Simulation summary

With r2SCAN+rVV10, we obtain for monoclinic SrSnS₂ (P2₁/c, No. 14) (300 K) a median free path (heat carriers) of 17 nm, a median speed (heat carriers) of 1.7 km/s and a median lifetime (heat carriers) of 10 ps.

Calculations on n-type carriers in orthorhombic BaBiO(BO₃) (Pnma, No. 62) with r2SCAN + SOC yield a Seebeck coefficient at 900 K (doping 1e+18 per cm³) of -767 μV/K, a Seebeck coefficient at 900 K (doping 1e+19 per cm³) of -569 μV/K, a Seebeck coefficient at 900 K (doping 1e+20 per cm³) of -372 μV/K and a Seebeck coefficient at 900 K (doping 1e+21 per cm³) of -183 μV/K.

With r2SCAN + SOC, we obtain for hole-type charge carriers in orthorhombic ordered Sr₀.₅Ca₀.₅TiO₃ (Pmc2₁, No. 26) a Seebeck coefficient at 600 K (doping 1e+18 per cm³) of 839 μV/K, a Seebeck coefficient at 600 K (doping 1e+19 per cm³) of 640 μV/K, a Seebeck coefficient at 600 K (doping 1e+20 per cm³) of 442 μV/K and a Seebeck coefficient at 600 K (doping 1e+21 per cm³) of 247 μV/K.

Calculations on monoclinic Ba₂Cu(BO₃)₂ (C2/m, No. 12) with DFT (r2SCAN) yield an isochoric specific heat at 298 K of 0.418 J/(g K).

Calculations on Mg2Al2Te2Se3 (P-3m1) (at 600 K) with r2SCAN+rVV10 yield a frequency below which heat is carried (50%) of 54 cm-1 and a frequency below which heat is carried (90%) of 100 cm-1.

With r2SCAN+U+rVV10, we obtain for tetragonal Cs₄Mn₃Cl₁₀ (I4/mmm, No. 139) (300 K) a lattice thermal conductivity of 0.95 W/(m K), an isotopically pure lattice thermal conductivity of 0.95 W/(m K), a lattice thermal conductivity in 100 nm grains of 0.84 W/(m K), a lattice thermal diffusivity of 0.67 mm²/s, an isochoric heat capacity of 1.41 MJ/(m³ K) and a heat capacity weighted anharmonic linewidth percent of frequency of 5.8.

Calculations on n-type carriers in orthorhombic Hg₂ZnS₃ (Cmc2₁, No. 36) with HSE06 + SOC yield a Seebeck coefficient at 600 K (doping 1e+18 per cm³) of -317 μV/K, a Seebeck coefficient at 600 K (doping 1e+19 per cm³) of -141 μV/K and a Seebeck coefficient at 600 K (doping 1e+20 per cm³) of -44 μV/K.

Calculations on triclinic Bi₂AlSe₂BrCl₄ (P-1, No. 2) with r2SCAN and r2SCAN+rVV10 yield an electronic permittivity of 5.63, an ionic permittivity of 11.7, a refractive index of 2.37, a birefringence of 0.546, a reflectance below the gap of 0.166 and an electronic polarisability of 40.1 Å³ per formula unit.

With DFT (r2SCAN), we obtain for tetragonal Pt₄Si (P4/nmm, No. 129) a resistivity at 300 K (a) of 9.8 μΩ cm and a resistivity at 300 K (c) of 19 μΩ cm.

With DFT (r2SCAN), we obtain for trigonal BaGeV₂O₈ (P-3, No. 147) (600 K) a lattice thermal conductivity within one 100 nm grain (a) of 1.7 W/(m K), a lattice thermal conductivity within one 100 nm grain (b) of 1.7 W/(m K) and a lattice thermal conductivity within one 100 nm grain (c) of 0.99 W/(m K).

Calculations on monoclinic scandium oxyfluoride (P2₁/c, No. 14) with DFT (r2SCAN) yield a highest polar longitudinal frequency of 733 cm-1.

Calculations on orthorhombic ordered InAs₀.₂₅P₀.₇₅ (Amm2, No. 38) with r2SCAN+rVV10 and r2SCAN yield an electron Frohlich coupling of 0.098, an electron polaron binding of 3.8 meV, an electron polaron mass of 0.061 m_e, a hole Frohlich coupling of 0.266, a hole polaron binding of 10 meV and a mean longitudinal polar phonon of 39 meV.

Calculations on Ga2HfF6 (P42/mnm) with r2SCAN+rVV10 yield a calculated band gap of 3.86 eV.

With DFT (r2SCAN), we obtain for monoclinic Li₅ReO₆ (C2/m, No. 12) an energy above hull of 0.0 meV/atom, a cohesive energy of 4.85 eV/atom, a density of 5.14 g/cm³ and a formation energy with spin-orbit coupling of -2.139 eV/atom.

Calculations on monoclinic K₂CaThSe₄ (P2/m, No. 10) (300 K) with r2SCAN+rVV10 yield a lattice thermal conductivity within one 100 nm grain (a) of 1.8 W/(m K), a lattice thermal conductivity within one 100 nm grain (b) of 3.0 W/(m K) and a lattice thermal conductivity within one 100 nm grain (c) of 1.3 W/(m K).

With r2SCAN+rVV10, we obtain for trigonal YSiTe₃ (P-31m, No. 162) a nearest neighbours (Si–Si) of 2.31 Å, a nearest neighbours (Si–Te) of 2.52 Å and a nearest neighbours (Y–Te) of 3.10 Å.